Sn2CuAg8 [C2/m] | PBEsol | electronic DOS in a window of about ±0.4 eV centered on the Fermi energy: 0.280 states/eV per atom
BiAgMg [P4/nmm], Se_Bi, 1 in 8 | MS0 | electronic DOS in a window of about ±0.4 eV centered on the Fermi energy: 0.266 states/eV per atom
Hf5S8 [R-3m], Se_S (3-fold site), 1 in 16 | r2SCAN-L | electronic DOS in a window of about ±0.4 eV centered on the Fermi energy: 0.326 states/eV per atom
Mg2Y3Sc [P4/mmm] | N12 | electronic DOS in a window of about ±0.4 eV centered on the Fermi energy: 1.401 states/eV per atom
TiIr2In [I4/mmm], Hf substituting for Ti, 20% Hf | MS-PBEl | electronic DOS in a window of about ±0.4 eV centered on the Fermi energy: 0.281 states/eV per atom
Al3Zr2 [Fdd2] | r2SCAN-L | electronic DOS in a window of about ±0.4 eV centered on the Fermi energy: 0.573 states/eV per atom
ZnSr2Ba [P4mm], V_Sr (q = 0) (12-fold site), 32-atom cell | optB88-vdW | electronic DOS in a window of about ±0.4 eV centered on the Fermi energy: 1.072 states/eV per atom
Ti4C3O [Cmmm], V_C (q = 0) (site 2 of 2), 32-atom cell | HSEsol | electronic DOS in a window of about ±0.4 eV centered on the Fermi energy: 0.259 states/eV per atom
PdTe2 [P-3m1], Ag substituting for Pd, 1 in 9 | r2SCAN+rVV10 | electronic DOS in a window of about ±0.4 eV centered on the Fermi energy: 0.472 states/eV per atom
W3NbSe4Te4 [P3m1], W_Se (q = 0) (site 2 of 4), 36-atom cell | HISS | electronic DOS in a window of about ±0.4 eV centered on the Fermi energy: 0.267 states/eV per atom
WZr2Si2 [P4/mbm], V_W (q = 0), 30-atom cell | r2SCAN | electronic DOS in a window of about ±0.4 eV centered on the Fermi energy: 0.378 states/eV per atom
AuBa2 [I41/amd] | HISS | electronic DOS in a window of about ±0.4 eV centered on the Fermi energy: 0.718 states/eV per atom
La6Ge3I5 [P-1], Se_I (site 2 of 3), 1 in 10 | rev-vdW-DF2 | electronic DOS in a window of about ±0.4 eV centered on the Fermi energy: 0.257 states/eV per atom
GeSb3Se6 [P1], In_Sb (site 2 of 3), 1 in 9 | LDA (remark: doubtful: the cells may differ in a second way, such as a distortion that only some of them made, so their differences needn't come from the stated change) | electronic DOS in a window of about ±0.4 eV centered on the Fermi energy: 0.325 states/eV per atom
ZnCuAs [Cmc21] | r2SCAN+D3(BJ)-ATM | electronic DOS in a window of about ±0.4 eV centered on the Fermi energy: 0.069 states/eV per atom
Rh2BaB2 [I4/mmm] | LAK | electronic DOS in a window of about ±0.4 eV centered on the Fermi energy: 0.266 states/eV per atom